Calculated properties

TiPtS3Se (P3m1) | DFT-r2SCAN | DOS within ~0.2 eV of E_F: 0.603 states/eV per atom | spin polarisation near the Fermi level: 44.80 % | maximum local spin moment: 0.264 μB
TiGe2 (titanium digermanide) (Fddd), with the lattice vectors of TiSi2 | r2SCAN+SOC | DOS within ~0.2 eV of E_F: 0.313 states/eV per atom
ZrV4W (F-43m), pressure: 6 GPa | r2SCAN+rVV10 | DOS within ~0.2 eV of E_F: 1.359 states/eV per atom
NbAuLi (Cmme), pressure: 12 GPa | DFT-HSE06 | DOS within ~0.2 eV of E_F: 0.390 states/eV per atom
TaW2 (Cmcm) | SG4 | DOS within ~0.2 eV of E_F: 0.417 states/eV per atom
CoNi2Pd (R-3m) | r2SCAN+rVV10 | DOS within ~0.2 eV of E_F: 1.032 states/eV per atom | average Fermi velocity: 3.556 10⁵ m/s | spin polarisation near the Fermi level: -69.65 % | maximum local spin moment: 2.037 μB
YFeO3 (yttrium orthoferrite) (R-3c) | vdW-DF-C09 | DOS within ~0.2 eV of E_F: 0.746 states/eV per atom | spin polarisation near the Fermi level: -56.18 % | maximum local spin moment: 2.962 μB
GeSnS3Te (P3m1) | r2SCAN+D3(BJ) | DOS within ~0.2 eV of E_F: 0.268 states/eV per atom
MoZn6 (Fm-3m) | DFT-r2SCAN | DOS within ~0.2 eV of E_F: 0.617 states/eV per atom
Mg3Hf2 (R-3m) | TM | DOS within ~0.2 eV of E_F: 0.549 states/eV per atom
La2Pt4ZnAg3 (C222) | rev-vdW-DF2 | DOS within ~0.2 eV of E_F: 0.376 states/eV per atom
InGeTe2 (R-3m), +3% biaxial strain parallel to (0001), zero out-of-plane strain | DFT-HSE06 | DOS within ~0.2 eV of E_F: 0.400 states/eV per atom | average Fermi velocity: 8.015 10⁵ m/s | total energy per atom referenced to zero strain: 16.82 meV per atom | average in-plane stress (σ_xx + σ_yy)/2 (tensile > 0): 2.967 GPa
TiRh4Zn2Al (P4/mmm) | MS-PBEl | DOS within ~0.2 eV of E_F: 0.210 states/eV per atom
YTiCu2 (P4/mmm), with the lattice vectors of YTiRu2 | DFT-PBEsol | DOS within ~0.2 eV of E_F: 1.104 states/eV per atom | average Fermi velocity: 2.550 10⁵ m/s | spin polarisation near the Fermi level: 27.54 % | maximum local spin moment: 0.333 μB | ħω_p (directional average): 4.155 eV | basal-plane Drude plasma energy ħω_p: 4.445 eV
Ru2CoAl4 (R-3m), ε_[11-20] = +1%, uniaxial | DFT-r2SCAN | DOS within ~0.2 eV of E_F: 0.492 states/eV per atom | total energy per atom referenced to zero strain: 0.926 meV per atom | tension-positive uniaxial stress: 2.116 GPa
RuMo5Al2 (P-4m2) | r2SCAN+D3(BJ)+SOC | DOS within ~0.2 eV of E_F: 0.547 states/eV per atom
Sc3Se2S (Immm), ε_[001] = +1%, uniaxial | MS0 | DOS within ~0.2 eV of E_F: 0.511 states/eV per atom | total energy per atom referenced to zero strain: 0.459 meV per atom | tension-positive uniaxial stress: 1.040 GPa
Ru2Pt (R32) | vdW-DF-C09 | DOS within ~0.2 eV of E_F: 1.129 states/eV per atom
Zr2SSeTe2 (P3m1), -1% uniaxial strain along [11-20] | vdW-DF-cx | DOS within ~0.2 eV of E_F: 0.236 states/eV per atom
NiMoO3 (R-3), +2% biaxial strain in the (0001) plane | DFT-r2SCAN | DOS within ~0.2 eV of E_F: 0.381 states/eV per atom | spin polarisation near the Fermi level: 50.92 % | maximum local spin moment: 1.501 μB | total energy per atom referenced to zero strain: 7.444 meV per atom | average in-plane stress (σ_xx + σ_yy)/2 (tensile > 0): 5.415 GPa
Ni2AgCuIn2 (P3m1), (11-20) plane strained biaxially by -3% | EV93 | DOS within ~0.2 eV of E_F: 0.468 states/eV per atom
MgScCu4 (F-43m), with the lattice vectors of MgYCu4 | DFT (LDA) | DOS within ~0.2 eV of E_F: 0.530 states/eV per atom
TiMo5 (P-3m1) | DFT-HSE06 (remark: doubtful) | DOS within ~0.2 eV of E_F: 0.427 states/eV per atom
L12 FePd3, (110) plane strained biaxially by +1.5% | WC | DOS within ~0.2 eV of E_F: 0.899 states/eV per atom | average Fermi velocity: 2.946 10⁵ m/s | spin polarisation near the Fermi level: -48.09 % | maximum local spin moment: 3.329 μB; vs experiment: unstrained FePd3 (AuCu3 type, Pm-3m): ordered moment = 2.73 μB (for Fe, literature value, atomic order possibly incomplete)
VRuCuZn (F-43m) | EV93 | DOS within ~0.2 eV of E_F: 0.922 states/eV per atom | average Fermi velocity: 2.940 10⁵ m/s | spin polarisation near the Fermi level: 19.06 % | maximum local spin moment: 0.836 μB
Ti2WIn (P4/mmm) | WC | DOS within ~0.2 eV of E_F: 0.668 states/eV per atom | average Fermi velocity: 3.328 10⁵ m/s
Sn3Ge2 (Imm2), pressure: 1 GPa | DFT-r2SCAN | DOS within ~0.2 eV of E_F: 0.059 states/eV per atom
TaNb4Mo (Cmmm), -2% uniaxial strain along [100] | DFT-PBEsol | DOS within ~0.2 eV of E_F: 1.161 states/eV per atom | total energy per atom referenced to zero strain: 3.859 meV per atom | tension-positive uniaxial stress: -3.515 GPa
Zr2O (P-31m) | DFT-r2SCAN | DOS within ~0.2 eV of E_F: 0.379 states/eV per atom
TiRhPdCu (Pmmm), with the lattice vectors of ZrRhPdCu | rev-vdW-DF2 | DOS within ~0.2 eV of E_F: 0.333 states/eV per atom | average Fermi velocity: 2.884 10⁵ m/s
SnC6Si (P3m1) | HSEsol | DOS within ~0.2 eV of E_F: 0.123 states/eV per atom
TaZrV2N4 (Pmm2) | r2SCAN+SOC | DOS within ~0.2 eV of E_F: 0.528 states/eV per atom